Computed values

At the PET-OMAD-S (machine-learned potential) level, Ti2Ru4RhAl3 in P4mm ((110)-plane biaxial strain: -0.75%) shows a cell volume per atom of 13.4 Å^3/atom. According to PW91, a 2D form of SnBiAuTe4 (remark: doubtful) has a work function φ of 4.77 eV. According to HSE06@PBE, Bi4SeTe5 in Cm (remark: doubtful: the step to a band edge, which was taken from another method's bands, may not hold here) has a calculated min. direct gap of 0.480 eV. At the PET-OMat-S (machine-learned potential) level, MgMn6Ga3As3 in P-6m2 (+0.8% biaxial strain in the (0001) plane) shows a cell volume per atom of 14.5 Å^3/atom. According to HSE06, Mo4S5Se3 in Pm (Pm configuration, 25% heteroatomic pairs) has a calculated bandgap of 1.16 eV. According to PET-OMat-S (machine-learned potential), PVO4 in Cmmm ((001)-plane biaxial strain: -2.4%) has a strain energy of 13.78 meV per atom and an avg. in-plane stress (+ = tension) of -10.30 GPa. At the r²SCAN level, Mg2ZnO3 in P-3m1 (under uniaxial strain of -0.8% in the [1-100] direction) shows a harmonic average of the effective mass of holes over crystal directions of 1.159 m0, a strain energy of 0.577 meV per atom and a σ (uniaxial, tension positive) of -2.321 GPa. At the HSE06 level, CaSO4 (calcium sulphate) in F-43m (+2% axial strain along [111] at fixed cross-section) shows a calculated bandgap of 6.49 eV. At the LDA level, PbZrO3 (lead zirconium oxide) in Amm2 ((001)-plane biaxial strain: +2%) shows a harmonic average of the effective mass of holes over crystal directions of 0.569 m0, a strain energy of 9.453 meV per atom and an avg. in-plane stress (+ = tension) of 5.279 GPa. According to PBE, ZrSiN2O in Cm (on the lattice of GeSiN2O) has an average nearest-neighbor distance ⟨d_NN⟩ of 1.771 Å and an average Zr-site bond length (4 nearest neighbors) of 2.019 Å. At the PBE+U level, Gd3Si2O8Br in Ima2 shows a cell volume per atom of 14.6 Å^3/atom. According to PBEsol, Mg2GeSiAs4 in I-4 (at 10 GPa) has a cell volume per atom of 20.0 Å^3/atom.